Relaxed structures from a DFT study of the etch step *YF3 + *O + HF(g) + H2O(g) → *YF3-F + *O-H + H2O(g) (HF splitting its H-F bond over YF3 and O, with H2O as the proton's relay) on fluorinated bixbyite Y2O3(111), with 9.3 F per nm²

They can include metastable forms, forms that only their symmetry keeps from distorting, and reference structures, such as a clean host or a free molecule. Many lattices were held, and may come from another functional. Learned potentials proposed many of the starting structures, and made any amorphous part.

A slab (19 F, 3 H, 64 O and 48 Y atoms), relaxed in r2SCAN+rVV10 with the first 40 atoms held:
134
Lattice="14.9658 0 0 -7.4829 12.9608 0 0 0 25" pbc="T T F"
O -0.028 6.558 6
O -1.793 9.699 6
O 1.81 9.658 6.001
O 3.585 6.307 6.317
O -3.818 6.697 6.316
O 0.222 12.912 6.317
O 9.199 3.11 6.449
O 7.665 6.412 6.45
O 10.955 0.029 6.457
O 5.573 3.434 6.451
O 2.027 3.454 6.459
O 9.457 9.473 6.458
Y -0.003 8.639 6.75
Y 7.278 2.026 6.811
Y 9.565 5.29 6.811
Y 5.596 5.64 6.811
Y -1.866 5.791 6.893
Y 3.394 8.45 6.894
Y -1.538 11.675 6.894
Y 11.103 2.109 7.04
Y 3.754 2.286 7.041
Y 1.62 5.534 7.039
Y 7.582 8.562 7.041
Y -3.504 8.785 7.039
Y 1.873 11.597 7.039
Y 0.318 2.337 7.259
Y -5.621 11.512 7.259
Y 5.294 12.068 7.259
O 1.976 0.774 7.368
O 13.301 1.325 7.368
O 7.161 10.857 7.368
O 5.379 0.816 7.641
O 11.563 4.25 7.64
O 5.496 7.889 7.642
O -0.355 4.382 7.806
O 3.86 10.463 7.806
O -3.515 11.071 7.805
O -1.696 7.598 8.076
O 1.743 7.694 8.076
O -0.058 10.624 8.076
O 7.555 2.286 8.99
O 5.684 5.305 8.972
O 9.218 5.399 8.989
O 11.058 1.892 9.211
O 3.579 2.443 9.214
O 7.791 8.616 9.211
O -4.049 8.64 9.349
O 2.049 12.118 9.344
O 0.322 2.218 9.433
O 1.989 5.158 9.352
O -5.747 11.556 9.419
O 5.41 12.132 9.428
Y 11.04 4.178 9.838
Y 5.812 7.451 9.81
Y 2.065 0.86 9.85
Y 5.594 1.315 9.908
Y 13.176 1.354 9.879
Y 7.203 10.739 9.857
Y 0.01 4.378 10.01
Y -3.716 10.753 9.995
Y 3.693 10.802 10.008
Y 9.131 1.187 10.137
Y 3.947 4.456 10.125
Y 9.354 7.3 10.142
Y 7.485 4.317 10.17
Y 1.872 7.305 10.201
Y -2.106 7.697 10.193
Y 0.23 10.918 10.184
O -3.503 12.887 10.608
F -0.004 0.006 10.714
O -1.966 3.473 10.694
O -0.178 6.578 10.693
O 1.923 9.537 10.702
O 5.447 9.498 10.679
O -1.74 9.838 10.677
O 7.263 0.038 10.757
O 11.285 6.226 10.839
O 3.932 6.659 10.847
O 5.687 3.281 10.913
O 9.345 3.314 10.968
O 7.389 6.434 10.992
O 1.938 1.196 12.14
O 7.606 10.663 12.145
O 12.914 0.995 12.174
O 0.201 4.296 12.294
O -3.926 10.681 12.312
O 3.766 11.028 12.331
O 9.446 0.949 12.406
O 3.559 4.252 12.367
O 9.381 7.71 12.392
O 1.856 7.472 12.546
O -1.953 7.651 12.511
O 0.068 10.818 12.475
O 5.571 1.122 12.578
O 7.479 4.293 12.706
F 11.196 4.294 12.677
Y 3.737 0.006 12.815
F 5.584 7.587 12.771
Y 5.64 9.844 12.826
Y 0.009 0.129 12.931
Y -1.723 3.148 12.918
Y -0.067 6.477 12.938
Y 1.89 9.717 12.94
Y -1.861 9.789 12.934
Y 7.424 0 12.988
Y 3.639 6.343 13.033
Y -3.742 6.559 13.033
Y 9.297 3.135 13.108
Y 5.537 3.221 13.063
Y 7.544 6.434 13.118
Y 1.76 3.131 13.326
Y 9.313 9.757 13.255
Y 11.235 0.024 13.361
O -0.076 2.053 13.911
F -1.831 5.325 13.945
F -0.006 8.66 14.048
F -1.994 11.816 14.002
F 5.848 11.815 13.984
F -5.695 11.994 14.018
F 11.282 2.223 14.105
F 5.473 5.418 14.114
F 9.425 5.527 14.126
F 7.437 8.702 14.142
F 3.786 8.915 14.149
F 7.61 2.013 14.181
F 3.632 2.114 14.19
F 1.87 5.327 14.25
F -3.821 8.664 14.234
F 1.874 11.764 14.179
H 3.789 9.806 15.557
F 3.934 12.749 15.669
H 3.876 11.776 15.958
O 3.794 10.425 16.328
H 2.969 10.271 16.799

A slab (19 F, 3 H, 64 O and 48 Y atoms), relaxed in r2SCAN+rVV10 with the first 40 atoms held:
134
Lattice="14.9658 0 0 -7.4829 12.9608 0 0 0 25" pbc="T T F"
O -0.028 6.558 6
O -1.793 9.699 6
O 1.81 9.658 6.001
O 3.585 6.307 6.317
O -3.818 6.697 6.316
O 0.222 12.912 6.317
O 9.199 3.11 6.449
O 7.665 6.412 6.45
O 10.955 0.029 6.457
O 5.573 3.434 6.451
O 2.027 3.454 6.459
O 9.457 9.473 6.458
Y -0.003 8.639 6.75
Y 7.278 2.026 6.811
Y 9.565 5.29 6.811
Y 5.596 5.64 6.811
Y -1.866 5.791 6.893
Y 3.394 8.45 6.894
Y -1.538 11.675 6.894
Y 11.103 2.109 7.04
Y 3.754 2.286 7.041
Y 1.62 5.534 7.039
Y 7.582 8.562 7.041
Y -3.504 8.785 7.039
Y 1.873 11.597 7.039
Y 0.318 2.337 7.259
Y -5.621 11.512 7.259
Y 5.294 12.068 7.259
O 1.976 0.774 7.368
O 13.301 1.325 7.368
O 7.161 10.857 7.368
O 5.379 0.816 7.641
O 11.563 4.25 7.64
O 5.496 7.889 7.642
O -0.355 4.382 7.806
O 3.86 10.463 7.806
O -3.515 11.071 7.805
O -1.696 7.598 8.076
O 1.743 7.694 8.076
O -0.058 10.624 8.076
O 7.558 2.276 8.992
O 5.68 5.324 8.98
O 9.204 5.403 8.988
O 11.054 1.882 9.206
O 3.586 2.45 9.213
O 7.775 8.617 9.214
O 1.995 5.155 9.347
O -4.068 8.636 9.341
O 0.318 2.2 9.428
O -5.742 11.561 9.413
O 2.083 12.088 9.37
O 5.392 12.116 9.437
Y 2.082 0.865 9.838
Y 11.032 4.173 9.838
Y 5.799 7.464 9.829
Y 5.607 1.309 9.918
Y 13.168 1.352 9.885
Y 7.221 10.731 9.869
Y 0.008 4.364 9.999
Y -3.71 10.747 9.988
Y 3.712 10.744 9.963
Y 9.138 1.178 10.148
Y 3.948 4.466 10.144
Y 7.478 4.32 10.167
Y 1.852 7.278 10.2
Y 9.344 7.301 10.151
Y -2.123 7.68 10.183
Y 0.24 10.891 10.198
O -0.221 6.539 10.649
O -3.492 12.88 10.597
O -1.966 3.473 10.673
O -1.741 9.815 10.654
F 7.475 12.952 10.718
O 7.285 0.009 10.758
O 11.266 6.211 10.826
O 1.968 9.541 10.769
O 5.459 9.536 10.767
O 5.685 3.281 10.906
O 3.928 6.686 10.867
O 9.33 3.307 10.956
O 7.371 6.449 11.011
O 1.983 1.229 12.117
O 7.757 10.582 12.111
O 12.897 1.033 12.173
O 0.194 4.273 12.276
O -3.886 10.677 12.303
O 9.468 0.96 12.415
O 3.558 4.258 12.375
O 9.411 7.685 12.403
O 1.741 7.377 12.457
O -1.975 7.621 12.487
O 0.022 10.76 12.472
O 5.596 1.119 12.555
F 11.194 4.262 12.626
O 7.473 4.285 12.688
O 3.794 10.81 12.743
Y 3.771 0.014 12.807
Y 0.095 0.187 12.915
Y -1.713 3.15 12.904
Y -0.122 6.415 12.914
F 5.588 7.594 12.876
Y -1.887 9.763 12.932
Y -3.746 6.519 13.021
Y 1.741 9.549 13.022
Y 5.912 9.793 12.953
Y -0.034 12.927 13.001
Y 9.281 3.139 13.102
Y 5.53 3.219 13.06
Y 3.593 6.384 13.08
Y 7.545 6.402 13.135
Y 1.788 3.157 13.329
Y -5.552 9.735 13.284
Y 11.263 0.148 13.494
H 3.803 10.736 13.718
F 6.02 11.89 13.796
O -0.052 2.073 13.902
F -1.868 5.286 13.947
F -1.99 11.812 13.992
F -5.644 12.009 13.995
F 5.471 5.394 14.104
F 9.429 5.472 14.114
F -0.067 8.582 14.064
F 1.775 11.783 14.096
F 7.609 2.007 14.169
F 3.652 2.106 14.183
F 11.276 2.279 14.162
F 3.341 8.395 14.247
F 7.564 8.648 14.158
F -3.756 8.651 14.243
F 1.835 5.312 14.251
O 5.105 10.001 15.245
H 4.392 9.371 15.433
F 4.075 12.387 15.437
H 4.801 10.906 15.526

A slab (19 F, 3 H, 64 O and 48 Y atoms), relaxed in r2SCAN+rVV10 with the first 40 atoms held:
134
Lattice="14.9658 0 0 -7.4829 12.9608 0 0 0 25" pbc="T T F"
O -0.028 6.558 6
O -1.793 9.699 6
O 1.81 9.658 6.001
O 3.585 6.307 6.317
O -3.818 6.697 6.316
O 0.222 12.912 6.317
O 9.199 3.11 6.449
O 7.665 6.412 6.45
O 10.955 0.029 6.457
O 5.573 3.434 6.451
O 2.027 3.454 6.459
O 9.457 9.473 6.458
Y -0.003 8.639 6.75
Y 7.278 2.026 6.811
Y 9.565 5.29 6.811
Y 5.596 5.64 6.811
Y -1.866 5.791 6.893
Y 3.394 8.45 6.894
Y -1.538 11.675 6.894
Y 11.103 2.109 7.04
Y 3.754 2.286 7.041
Y 1.62 5.534 7.039
Y 7.582 8.562 7.041
Y -3.504 8.785 7.039
Y 1.873 11.597 7.039
Y 0.318 2.337 7.259
Y -5.621 11.512 7.259
Y 5.294 12.068 7.259
O 1.976 0.774 7.368
O 13.301 1.325 7.368
O 7.161 10.857 7.368
O 5.379 0.816 7.641
O 11.563 4.25 7.64
O 5.496 7.889 7.642
O -0.355 4.382 7.806
O 3.86 10.463 7.806
O -3.515 11.071 7.805
O -1.696 7.598 8.076
O 1.743 7.694 8.076
O -0.058 10.624 8.076
O 7.551 2.278 8.98
O 5.684 5.304 8.971
O 9.216 5.388 8.981
O 11.054 1.89 9.211
O 3.582 2.445 9.212
O 7.789 8.606 9.223
O 1.98 5.155 9.344
O 2.045 12.116 9.345
O 0.327 2.213 9.434
O -4.053 8.65 9.355
O -5.737 11.565 9.426
O 5.412 12.131 9.43
Y 11.035 4.172 9.844
Y 5.826 7.445 9.832
Y 2.072 0.865 9.865
Y 5.597 1.324 9.878
Y 13.18 1.35 9.875
Y 7.206 10.739 9.869
Y 0.001 4.378 10.006
Y -3.71 10.76 10.003
Y 3.693 10.796 10.013
Y 9.135 1.179 10.138
Y 7.48 4.294 10.126
Y 3.933 4.472 10.118
Y 9.357 7.288 10.144
Y 1.849 7.306 10.192
Y -2.109 7.7 10.19
Y 0.231 10.922 10.189
O -3.471 12.906 10.644
F 0.006 0.006 10.722
O -1.969 3.462 10.685
O -0.201 6.564 10.678
O 1.922 9.539 10.701
O 5.448 9.507 10.676
O -1.735 9.844 10.68
O 7.246 0.05 10.767
O 11.284 6.225 10.827
O 3.916 6.682 10.821
O 5.676 3.283 10.915
O 9.318 3.313 10.972
O 7.418 6.36 10.999
O 12.927 0.988 12.168
O 1.96 1.199 12.155
O 7.61 10.653 12.151
O 0.18 4.294 12.288
O 3.524 4.291 12.347
O -3.923 10.687 12.32
O 9.486 0.915 12.377
O 9.378 7.699 12.39
O 3.754 11.014 12.355
O 1.805 7.463 12.504
O -1.959 7.651 12.506
O 0.086 10.822 12.48
F 11.193 4.29 12.629
F 5.675 7.556 12.632
O 5.628 1.166 12.737
Y 3.764 0.015 12.844
Y 5.632 9.815 12.838
Y 0.029 0.126 12.939
Y -1.725 3.146 12.911
O 7.457 4.198 12.861
Y -0.083 6.467 12.936
Y 1.899 9.684 12.948
Y -1.851 9.786 12.938
Y 3.631 6.428 13.017
Y -3.742 6.556 13.027
Y -0.028 12.953 12.995
Y 9.329 3.11 13.12
Y 5.441 3.284 13.058
Y 7.557 6.39 13.13
Y 1.744 3.156 13.329
Y 9.314 9.748 13.256
Y 11.29 0.013 13.355
O -0.077 2.054 13.905
F -1.854 5.314 13.939
F 3.807 8.699 13.91
F -0.013 8.657 14.04
F -1.98 11.797 14.01
F 5.854 11.819 13.972
F -5.68 11.994 14.025
F 11.299 2.251 14.079
F 5.44 5.476 14.097
F 9.455 5.509 14.12
F 7.434 8.668 14.137
F 3.604 2.174 14.218
F 1.842 5.353 14.228
F -3.824 8.653 14.23
F 1.838 11.754 14.259
F 8.021 1.764 14.48
F 11.43 0.04 15.654
H 8.765 1.017 15.874
H 1.494 12.466 15.875
H 10.482 0.249 16.074
O 9.198 0.304 16.398

A slab (19 F, 3 H, 64 O and 48 Y atoms), relaxed in r2SCAN+rVV10 with the first 40 atoms held:
134
Lattice="14.9658 0 0 -7.4829 12.9608 0 0 0 25" pbc="T T F"
O -0.028 6.558 6
O -1.793 9.699 6
O 1.81 9.658 6.001
O 3.585 6.307 6.317
O -3.818 6.697 6.316
O 0.222 12.912 6.317
O 9.199 3.11 6.449
O 7.665 6.412 6.45
O 10.955 0.029 6.457
O 5.573 3.434 6.451
O 2.027 3.454 6.459
O 9.457 9.473 6.458
Y -0.003 8.639 6.75
Y 7.278 2.026 6.811
Y 9.565 5.29 6.811
Y 5.596 5.64 6.811
Y -1.866 5.791 6.893
Y 3.394 8.45 6.894
Y -1.538 11.675 6.894
Y 11.103 2.109 7.04
Y 3.754 2.286 7.041
Y 1.62 5.534 7.039
Y 7.582 8.562 7.041
Y -3.504 8.785 7.039
Y 1.873 11.597 7.039
Y 0.318 2.337 7.259
Y -5.621 11.512 7.259
Y 5.294 12.068 7.259
O 1.976 0.774 7.368
O 13.301 1.325 7.368
O 7.161 10.857 7.368
O 5.379 0.816 7.641
O 11.563 4.25 7.64
O 5.496 7.889 7.642
O -0.355 4.382 7.806
O 3.86 10.463 7.806
O -3.515 11.071 7.805
O -1.696 7.598 8.076
O 1.743 7.694 8.076
O -0.058 10.624 8.076
O 7.556 2.279 8.987
O 5.684 5.307 8.973
O 9.223 5.39 8.985
O 11.057 1.889 9.21
O 3.58 2.446 9.215
O 7.791 8.616 9.217
O 1.984 5.153 9.348
O -4.047 8.646 9.349
O 2.048 12.115 9.345
O 0.322 2.214 9.431
O -5.744 11.558 9.422
O 5.408 12.133 9.43
Y 11.039 4.175 9.841
Y 5.82 7.45 9.824
Y 2.067 0.862 9.851
Y 5.592 1.321 9.898
Y 13.178 1.352 9.873
Y 7.203 10.739 9.866
Y 0.005 4.376 10.006
Y -3.713 10.756 9.997
Y 3.693 10.8 10.012
Y 9.135 1.181 10.138
Y 3.942 4.465 10.127
Y 9.359 7.294 10.136
Y 7.486 4.307 10.156
Y 1.857 7.297 10.193
Y -2.106 7.699 10.191
Y 0.235 10.918 10.188
O -3.496 12.892 10.616
F -0.001 0.007 10.717
O -1.967 3.465 10.69
O -0.197 6.564 10.681
O 1.926 9.532 10.7
O 5.441 9.51 10.682
O -1.732 9.844 10.684
O 7.256 0.042 10.756
O 11.287 6.227 10.831
O 3.92 6.674 10.832
O 5.683 3.285 10.91
O 9.338 3.301 10.97
O 7.417 6.403 10.977
O 1.947 1.199 12.144
O 7.606 10.658 12.149
O 12.918 0.991 12.172
O 0.193 4.292 12.289
O -3.921 10.684 12.318
O 9.466 0.917 12.411
O 3.558 4.274 12.368
O 9.384 7.707 12.386
O 3.741 11.029 12.362
O 1.815 7.452 12.508
O -1.956 7.654 12.512
O 0.094 10.828 12.488
O 5.574 1.143 12.605
F 11.192 4.296 12.648
O 7.475 4.266 12.738
F 5.665 7.565 12.65
Y 3.741 0.011 12.82
Y 5.626 9.824 12.839
Y 0.023 0.129 12.933
Y -1.721 3.151 12.913
Y -0.078 6.465 12.934
Y 1.9 9.671 12.936
Y -1.849 9.792 12.935
Y 7.415 0.013 12.976
Y 3.646 6.408 13.025
Y -3.742 6.559 13.028
Y 9.305 3.123 13.112
Y 5.507 3.251 13.058
Y 7.56 6.418 13.11
Y 1.762 3.149 13.325
Y 9.312 9.754 13.253
Y 11.283 0.031 13.361
O -0.074 2.055 13.907
F -1.844 5.315 13.944
F 3.803 8.714 13.922
F -0.004 8.66 14.045
F -1.98 11.821 14.007
F 5.853 11.823 13.972
F -5.692 11.994 14.025
F 11.295 2.248 14.085
F 5.474 5.46 14.101
F 9.441 5.515 14.125
F 7.434 8.687 14.14
F 7.694 1.952 14.242
F 3.625 2.135 14.206
F 1.857 5.341 14.236
F -3.827 8.659 14.237
F 1.838 11.752 14.308
F 4.001 12.953 15.688
H 1.819 11.69 15.891
H 3.287 12.502 16.277
O 2.227 11.814 16.792
H 1.625 12.355 17.314

A slab (19 F, 3 H, 64 O and 48 Y atoms), relaxed in r2SCAN+rVV10 with the first 40 atoms held:
134
Lattice="14.9658 0 0 -7.4829 12.9608 0 0 0 25" pbc="T T F"
O -0.028 6.558 6
O -1.793 9.699 6
O 1.81 9.658 6.001
O 3.585 6.307 6.317
O -3.818 6.697 6.316
O 0.222 12.912 6.317
O 9.199 3.11 6.449
O 7.665 6.412 6.45
O 10.955 0.029 6.457
O 5.573 3.434 6.451
O 2.027 3.454 6.459
O 9.457 9.473 6.458
Y -0.003 8.639 6.75
Y 7.278 2.026 6.811
Y 9.565 5.29 6.811
Y 5.596 5.64 6.811
Y -1.866 5.791 6.893
Y 3.394 8.45 6.894
Y -1.538 11.675 6.894
Y 11.103 2.109 7.04
Y 3.754 2.286 7.041
Y 1.62 5.534 7.039
Y 7.582 8.562 7.041
Y -3.504 8.785 7.039
Y 1.873 11.597 7.039
Y 0.318 2.337 7.259
Y -5.621 11.512 7.259
Y 5.294 12.068 7.259
O 1.976 0.774 7.368
O 13.301 1.325 7.368
O 7.161 10.857 7.368
O 5.379 0.816 7.641
O 11.563 4.25 7.64
O 5.496 7.889 7.642
O -0.355 4.382 7.806
O 3.86 10.463 7.806
O -3.515 11.071 7.805
O -1.696 7.598 8.076
O 1.743 7.694 8.076
O -0.058 10.624 8.076
O 7.554 2.287 8.99
O 5.684 5.305 8.973
O 9.218 5.4 8.99
O 11.058 1.892 9.211
O 3.579 2.443 9.215
O 7.791 8.616 9.212
O -4.049 8.64 9.35
O 2.049 12.118 9.344
O 0.321 2.218 9.434
O 1.989 5.157 9.352
O -5.747 11.556 9.419
O 5.41 12.132 9.428
Y 11.041 4.179 9.838
Y 5.812 7.451 9.811
Y 2.065 0.861 9.851
Y 5.593 1.315 9.908
Y 13.176 1.354 9.879
Y 7.203 10.738 9.857
Y 0.009 4.378 10.011
Y -3.715 10.753 9.995
Y 3.693 10.802 10.008
Y 9.131 1.188 10.137
Y 3.947 4.457 10.127
Y 9.355 7.3 10.143
Y 7.485 4.317 10.17
Y 1.872 7.304 10.201
Y -2.105 7.697 10.193
Y 0.229 10.919 10.183
O -3.503 12.888 10.61
F -0.004 0.006 10.715
O -1.966 3.473 10.695
O -0.178 6.577 10.693
O 1.922 9.538 10.699
O 5.446 9.498 10.678
O -1.74 9.838 10.677
O 7.263 0.039 10.757
O 11.286 6.226 10.841
O 3.931 6.66 10.847
O 5.687 3.281 10.914
O 9.345 3.313 10.968
O 7.389 6.434 10.993
O 1.94 1.195 12.143
O 7.606 10.663 12.144
O 12.913 0.994 12.173
O 0.201 4.295 12.294
O -3.926 10.681 12.314
O 3.765 11.028 12.331
O 9.447 0.948 12.406
O 3.559 4.253 12.369
O 9.381 7.71 12.392
O 1.856 7.472 12.543
O -1.95 7.651 12.514
O 0.068 10.819 12.474
O 5.571 1.123 12.58
O 7.48 4.292 12.708
F 11.196 4.294 12.679
Y 3.738 0.006 12.817
F 5.586 7.588 12.771
Y 5.64 9.844 12.826
Y 0.011 0.128 12.932
Y -1.723 3.147 12.919
Y -0.064 6.476 12.94
Y 1.89 9.716 12.935
Y -1.86 9.789 12.935
Y 7.423 0.001 12.988
Y 3.64 6.346 13.034
Y -3.741 6.559 13.035
Y 9.298 3.135 13.109
Y 5.536 3.222 13.064
Y 7.545 6.433 13.119
Y 1.761 3.13 13.326
Y 9.313 9.757 13.257
Y 11.237 0.024 13.36
O -0.076 2.052 13.911
F -1.829 5.324 13.945
F -1.992 11.817 14.002
F 5.85 11.815 13.982
F -5.698 11.992 14.023
F 11.284 2.222 14.105
F 5.474 5.421 14.114
F 9.426 5.53 14.127
F 0.002 8.664 14.052
F 7.438 8.702 14.141
F 3.784 8.911 14.143
F 7.612 2.011 14.181
F 3.632 2.118 14.196
F 1.867 5.329 14.247
F -3.823 8.663 14.236
F 1.869 11.76 14.185
H 3.717 9.813 15.555
F 3.931 12.744 15.665
H 3.818 11.772 15.953
O 3.631 10.436 16.317
H 2.718 10.353 16.617

A slab (19 F, 3 H, 64 O and 48 Y atoms), relaxed in r2SCAN+rVV10 with the first 40 atoms held:
134
Lattice="14.9658 0 0 -7.4829 12.9608 0 0 0 25" pbc="T T F"
O -0.028 6.558 6
O -1.793 9.699 6
O 1.81 9.658 6.001
O 3.585 6.307 6.317
O -3.818 6.697 6.316
O 0.222 12.912 6.317
O 9.199 3.11 6.449
O 7.665 6.412 6.45
O 10.955 0.029 6.457
O 5.573 3.434 6.451
O 2.027 3.454 6.459
O 9.457 9.473 6.458
Y -0.003 8.639 6.75
Y 7.278 2.026 6.811
Y 9.565 5.29 6.811
Y 5.596 5.64 6.811
Y -1.866 5.791 6.893
Y 3.394 8.45 6.894
Y -1.538 11.675 6.894
Y 11.103 2.109 7.04
Y 3.754 2.286 7.041
Y 1.62 5.534 7.039
Y 7.582 8.562 7.041
Y -3.504 8.785 7.039
Y 1.873 11.597 7.039
Y 0.318 2.337 7.259
Y -5.621 11.512 7.259
Y 5.294 12.068 7.259
O 1.976 0.774 7.368
O 13.301 1.325 7.368
O 7.161 10.857 7.368
O 5.379 0.816 7.641
O 11.563 4.25 7.64
O 5.496 7.889 7.642
O -0.355 4.382 7.806
O 3.86 10.463 7.806
O -3.515 11.071 7.805
O -1.696 7.598 8.076
O 1.743 7.694 8.076
O -0.058 10.624 8.076
O 7.556 2.28 8.988
O 5.683 5.307 8.974
O 9.224 5.39 8.986
O 11.057 1.889 9.21
O 3.579 2.445 9.215
O 7.79 8.616 9.217
O 1.985 5.153 9.349
O -4.047 8.647 9.35
O 2.048 12.115 9.345
O 0.322 2.214 9.432
O -5.744 11.559 9.423
O 5.409 12.133 9.43
Y 11.04 4.175 9.841
Y 5.82 7.45 9.824
Y 2.067 0.862 9.852
Y 5.592 1.321 9.899
Y 13.179 1.352 9.873
Y 7.203 10.739 9.866
Y 0.005 4.376 10.006
Y -3.713 10.756 9.997
Y 3.693 10.8 10.012
Y 9.135 1.181 10.137
Y 3.942 4.465 10.127
Y 9.359 7.295 10.136
Y 7.487 4.307 10.157
Y 1.857 7.298 10.193
Y -2.106 7.7 10.191
Y 0.236 10.919 10.187
O -3.497 12.893 10.617
F -0.001 0.007 10.719
O -1.966 3.465 10.69
O -0.197 6.564 10.681
O 1.926 9.532 10.7
O 5.441 9.51 10.682
O -1.732 9.845 10.683
O 7.256 0.042 10.755
O 11.288 6.228 10.832
O 3.921 6.674 10.833
O 5.683 3.285 10.91
O 9.339 3.302 10.969
O 7.417 6.404 10.978
O 1.948 1.2 12.145
O 7.607 10.657 12.149
O 12.918 0.992 12.172
O 0.193 4.292 12.29
O -3.919 10.686 12.32
O 9.467 0.919 12.409
O 3.558 4.274 12.369
O 9.385 7.708 12.386
O 3.74 11.029 12.362
O 1.815 7.453 12.509
O -1.955 7.656 12.512
O 0.094 10.829 12.487
O 5.574 1.142 12.605
F 11.193 4.296 12.646
O 7.476 4.266 12.737
F 5.665 7.565 12.653
Y 3.741 0.011 12.82
Y 5.626 9.824 12.839
Y 0.024 0.128 12.935
Y -1.721 3.151 12.913
Y -0.078 6.465 12.935
Y 1.9 9.671 12.937
Y -1.848 9.793 12.935
Y 7.415 0.013 12.976
Y 3.645 6.407 13.027
Y -3.741 6.559 13.028
Y 9.306 3.124 13.11
Y 5.506 3.251 13.058
Y 7.56 6.418 13.11
Y 1.762 3.148 13.325
Y 9.312 9.752 13.253
Y 11.283 0.032 13.359
O -0.074 2.055 13.909
F -1.845 5.316 13.943
F 3.802 8.713 13.922
F -0.003 8.662 14.046
F -1.977 11.822 14.01
F 5.852 11.824 13.971
F -5.692 11.994 14.025
F 11.294 2.249 14.086
F 5.475 5.458 14.102
F 9.441 5.515 14.124
F 7.436 8.688 14.142
F 7.694 1.952 14.241
F 3.626 2.135 14.207
F 1.857 5.342 14.236
F -3.828 8.658 14.24
F 1.834 11.758 14.307
F 4.004 12.949 15.685
H 1.795 11.732 15.892
H 3.27 12.531 16.274
O 2.191 11.879 16.795
H 1.591 12.452 17.284

A slab (19 F, 1 H, 63 O and 48 Y atoms), relaxed in r2SCAN+rVV10 with the first 40 atoms held:
131
Lattice="14.9658 0 0 -7.4829 12.9608 0 0 0 25" pbc="T T F"
O -0.028 6.558 6
O -1.793 9.699 6
O 1.81 9.658 6.001
O 3.585 6.307 6.317
O -3.818 6.697 6.316
O 0.222 12.912 6.317
O 9.199 3.11 6.449
O 7.665 6.412 6.45
O 10.955 0.029 6.457
O 5.573 3.434 6.451
O 2.027 3.454 6.459
O 9.457 9.473 6.458
Y -0.003 8.639 6.75
Y 7.278 2.026 6.811
Y 9.565 5.29 6.811
Y 5.596 5.64 6.811
Y -1.866 5.791 6.893
Y 3.394 8.45 6.894
Y -1.538 11.675 6.894
Y 11.103 2.109 7.04
Y 3.754 2.286 7.041
Y 1.62 5.534 7.039
Y 7.582 8.562 7.041
Y -3.504 8.785 7.039
Y 1.873 11.597 7.039
Y 0.318 2.337 7.259
Y -5.621 11.512 7.259
Y 5.294 12.068 7.259
O 1.976 0.774 7.368
O 13.301 1.325 7.368
O 7.161 10.857 7.368
O 5.379 0.816 7.641
O 11.563 4.25 7.64
O 5.496 7.889 7.642
O -0.355 4.382 7.806
O 3.86 10.463 7.806
O -3.515 11.071 7.805
O -1.696 7.598 8.076
O 1.743 7.694 8.076
O -0.058 10.624 8.076
O 7.567 2.268 8.992
O 5.683 5.315 8.975
O 9.221 5.398 8.986
O 11.063 1.883 9.214
O 3.578 2.445 9.215
O 7.773 8.625 9.222
O -4.057 8.648 9.34
O 0.312 2.205 9.436
O 1.988 5.157 9.351
O -5.754 11.563 9.419
O 2.062 12.096 9.368
O 5.402 12.115 9.429
Y 11.045 4.177 9.846
Y 5.816 7.445 9.827
Y 2.064 0.866 9.856
Y 5.604 1.307 9.918
Y 13.167 1.343 9.92
Y 3.695 10.742 9.935
Y 7.207 10.745 9.87
Y 0.007 4.369 10.007
Y -3.72 10.757 9.993
Y 3.946 4.457 10.129
Y 9.355 7.301 10.14
Y 9.148 1.18 10.164
Y 7.491 4.307 10.159
Y 1.854 7.296 10.206
Y -2.11 7.701 10.189
Y 0.225 10.908 10.197
O -3.505 12.889 10.608
O -1.96 3.471 10.69
O -0.197 6.566 10.682
O 1.923 9.53 10.749
O 5.418 9.519 10.745
O -1.749 9.843 10.674
F 7.468 12.956 10.74
O 7.284 0.03 10.773
O 11.28 6.242 10.822
O 3.921 6.677 10.838
O 5.689 3.279 10.903
O 9.343 3.299 10.959
O 7.409 6.421 10.975
H 2.844 11.853 12.009
O 1.94 1.208 12.143
O 7.639 10.626 12.138
O 12.948 1.037 12.247
O 3.588 11.265 12.248
O 0.208 4.299 12.292
O -3.929 10.684 12.308
O 3.577 4.272 12.366
O 9.381 7.707 12.403
O 9.478 0.93 12.455
O 1.813 7.433 12.54
O -1.957 7.653 12.505
O 0.043 10.809 12.483
O 5.581 1.12 12.563
F 11.194 4.314 12.589
O 7.485 4.287 12.68
F 5.662 7.548 12.695
Y 3.743 0.019 12.818
Y -1.709 3.166 12.929
Y -0.089 6.452 12.935
Y -1.888 9.792 12.939
Y 5.732 9.791 12.87
Y 0.013 0.169 12.96
Y 3.651 6.378 13.026
Y -3.74 6.553 13.024
Y 1.796 9.643 13.019
Y -0.044 12.958 13.016
Y 9.305 3.138 13.103
Y 5.545 3.22 13.059
Y 7.565 6.401 13.108
Y 1.78 3.153 13.339
Y -5.628 9.759 13.269
Y 11.301 0.16 13.722
F 3.815 8.883 13.816
O -0.045 2.082 13.935
F -1.856 5.327 13.944
F 5.81 11.776 13.908
F -2.009 11.822 13.999
F -5.696 11.992 14.019
F 11.292 2.384 14.118
F 5.494 5.436 14.098
F 9.442 5.494 14.111
F -0.024 8.644 14.057
F 7.409 8.727 14.135
F 7.591 2.037 14.163
F 3.65 2.116 14.178
F 1.893 5.326 14.25
F -3.803 8.673 14.229
F 1.858 11.743 14.161
F 11.492 0.057 15.718
